{"formula": "Ca₃CoMnO₆", "sg": "C2/c, no. 15", "xc": "r2SCAN+U", "formation energy [eV per atom]": -2.62}
{"formula": "ordered TiGe₀.₇₅Si₀.₂₅", "sg": "P2₁/m, no. 11", "xc": "r2SCAN", "formation energy [eV per atom]": -0.66}
{"formula": "Rh₂Te₃", "sg": "R3̄c, no. 167", "xc": "r2SCAN", "formation energy [eV per atom]": -0.44}
{"formula": "chalcopyrite CuAlS2", "sg": "I-42d", "xc": "r2SCAN", "formation energy [eV per atom]": -0.97}
{"formula": "CoNi", "sg": "P-6m2", "xc": "r2SCAN", "formation energy [eV per atom]": 0.01}
{"formula": "Ba₃P₁₄", "sg": "P2₁/c, no. 14", "xc": "r2SCAN", "formation energy [eV per atom]": -0.63}
{"formula": "ordered Mg₀.₅Zn₀.₅S", "sg": "Pna2₁, no. 33", "xc": "r2SCAN", "formation energy [eV per atom]": -1.31}
{"formula": "FeNiSi", "sg": "Pnma, no. 62", "xc": "r2SCAN", "formation energy [eV per atom]": -0.27}
{"formula": "SbPO₂F₆", "sg": "P1̄, no. 2", "xc": "r2SCAN+rVV10", "formation energy [eV per atom]": -2.51}
{"formula": "Li₂InAlSe₄", "sg": "I4̄, no. 82", "xc": "r2SCAN", "formation energy [eV per atom]": -1.16}
{"formula": "Ca₂FeIrO₆ double perovskite", "xc": "r2SCANh", "formation energy [eV per atom]": -2.12}
{"formula": "SrRh₂H₇", "sg": "I4/mmm, no. 139", "xc": "r2SCAN", "formation energy [eV per atom]": -0.19}
{"formula": "ZrNb₂C₂", "sg": "C2/c, no. 15", "xc": "r2SCAN", "formation energy [eV per atom]": -0.69}
{"formula": "LaRhIn", "sg": "P-62m", "xc": "r2SCAN", "formation energy [eV per atom]": -0.81}
{"formula": "Ba₄OCl₆", "sg": "P6₃mc, no. 186", "xc": "HSE06", "formation energy [eV per atom]": -2.81}
{"formula": "Ti3W2MoB4", "sg": "Amm2", "xc": "r2SCAN", "formation energy [eV per atom]": -0.68}
{"formula": "In₂GeTe", "sg": "I4̄2d, no. 122", "xc": "r2SCAN", "formation energy [eV per atom]": -0.25}
{"formula": "hollandite TiO2", "sg": "I4/m", "case": "no spin", "xc": "r2SCAN+U", "formation energy [eV per atom]": -3.24, "observed": "TiO2 (phase not stated): formation enthalpy -944.7 kJ/mol (298 K)"}
{"formula": "ZnNi₉O₁₀", "sg": "P1̄, no. 2", "xc": "r2SCAN+U", "formation energy [eV per atom]": -1.27}
{"formula": "HfPdAs", "sg": "P6̄2m, no. 189", "xc": "r2SCAN", "formation energy [eV per atom]": -0.84}
{"formula": "YNi₄P₂", "sg": "P4₂/mnm, no. 136", "xc": "r2SCAN", "formation energy [eV per atom]": -0.86}
{"formula": "LiSrPO₄", "sg": "P6₁, no. 169", "xc": "r2SCAN", "formation energy [eV per atom]": -2.93}
{"formula": "PuRhB₄", "sg": "Pbam, no. 55", "xc": "r2SCAN", "formation energy [eV per atom]": -0.58}
{"formula": "Y2OsGa3", "sg": "Cm", "xc": "r2SCAN", "formation energy [eV per atom]": -0.58}